Compound  Space group  Functional  Remark  Result
orthorhombic Nd<sub>3</sub>SiTe<sub>2</sub>  #71  r²SCAN+rVV10  4f moments left out  net moment 0.00 μB per atom
defect chalcopyrite ZnAl<sub>2</sub>Te<sub>4</sub>  -  r²SCAN  -  net moment 0.00 μB per atom
orthorhombic Y<sub>2</sub>Bi<sub>4</sub>O<sub>8</sub>Te  #65  HSE06 with spin-orbit coupling  -  narrowing of HSE06's band gap by spin-orbit coupling 0.10 eV
monoclinic Sr<sub>4</sub>ON<sub>2</sub>  #10  HSE  -  calculated band gap 0.00 eV
MnOs2  Cmcm  r²SCAN  -  calculated band gap 0.00 eV
PaTaC2  R-3m  r²SCAN  -  volume 13.4 Å³ per atom
Sc3IrO6  R-3  r²SCAN  -  density 5.99 g/cm³; energy above competing phases 74 meV/atom; cohesive energy 6.66 eV/atom
rhombohedral TaNb<sub>4</sub>S<sub>4</sub>  #160  r²SCAN  -  net moment 0.00 μB per atom